DFT results

We ran HSE06 ΔSCF on r²SCAN+rVV10 geometries on a surface Ge atom (bonded to 3 Ge, and to C of the adsorbate; 0.7 Å below the adsorbate-free surface's top heavy atom) beside intact adsorbed CO on clean Ge(100)-p(2×2) surface with asymmetric dimers (0.78 nm⁻² coverage) (remark: a 3p hole stands in for the 3d one) and found that its EB(Ge 3d5/2) (adsorbate-free surface E_vac = 0, calibrated to one experimental line) is 34.37 eV and its ΔEB(Ge 3d5/2) relative to the substrate line is 0.54 eV.

We ran PBEsol ΔSCF on r²SCAN+rVV10 geometries on a surface Ge atom (bonded to Cl, Si and Ge, and to C of the adsorbate; 2.0 Å below the adsorbate-free surface's top heavy atom) beside reacted C2H4 (inserted into a surface Ge-Si bond) on Si₀.₅Ge₀.₅(100)-(2×1):Cl with one Cl per dimer atom (0.82 nm⁻² coverage) (remark: one random arrangement of the alloy; a 3p hole stands in for the 3d one; other products may be lower) and found that its EB(Ge 3d5/2) (adsorbate-free surface E_vac = 0, calibrated to one experimental line) is 35.53 eV and its ΔEB(Ge 3d5/2) relative to the substrate line is 0.57 eV.

We ran HSE06 ΔSCF on r²SCAN+rVV10 geometries on a Ge atom (in F2Ge; bonded to 2 F, and to 2 O of the surface) of the adsorbed product of the step O-H* + O-GeF3* → (O)2GeF2* + HF (earlier: GeF4 binds at O-H and loses F as HF) on SiO₂ (amorphous, 4.1 surface OH per nm²) (0.69 nm⁻² coverage) (remark: its lab check passed, but had no case like this; one small patch, and a learned potential made the glass; the surface is metastable, as it has a lower form; a 3p hole stands in for the 3d one; the product may have lower forms) and found that its EB(Ge 3d5/2) (adsorbate-free surface E_vac = 0, calibrated to one experimental line) is 39.60 eV.